According to HSE06 hybrid DFT, KCoTc2O8 (P-3) has a calculated E_gap of 0.00 eV.

According to r2SCAN meta-GGA, VLiO2Cl2 (P2_1, no. 4) has a calculated E_gap of 1.75 eV.

According to r2SCAN+rVV10, PdHgK2Br6 (P2_1/c, no. 14) has a calculated E_gap of 1.16 eV.

According to r2SCAN meta-GGA, HgCu2Rb3F9 (P-3m1, no. 164) has a calculated E_gap of 0.00 eV.